Computed values

At the MACE-MPA-0 (machine-learned potential) level, the hafnium vanadium nitride HfV2N in Cmc21 shows an average volume per atom of 13 Å³ per atom.